| formula | system | functional | remark | result |
|---|---|---|---|---|
| V_O–La complex (2 La in place of 2 Hf adjacent to the vacancy) near the HfO2/SiO2 interface (both amorphous) | 1.2 Å into the amorphous HfO2 from interface 1 | HSE06 | one site in one model; a nearby site is lower; a lower state of another sort isn't counted; this method missed its lab check | defect level (0/-1) above E_V of a-HfO2 3.81 eV |
| V_O–H complex near the a-HfO2/a-Al2O3 interface | 0.9 Å into the amorphous HfO2 from interface 1 | HSE06 | one site in one model; a metastable level; the passivant doesn't stay bonded at the defect; includes a wider rearrangement of the stack; this method missed its lab check | defect level (+2/+1) above E_V of a-HfO2 1.40 eV |